Calculated properties

formula	space group	functional	atomic volume [Å3/atom]
rhombohedral LuRbPo<sub>2</sub>	R-3m, rhombohedral	r2SCAN+D3(BJ)-ATM+SOC	38.2
monoclinic Pd<sub>3</sub>Ag<sub>5</sub>Pt<sub>2</sub>Nb<sub>2</sub>	Cm, monoclinic	PET-MAD-S 1.6 (machine-learned potential)	16.4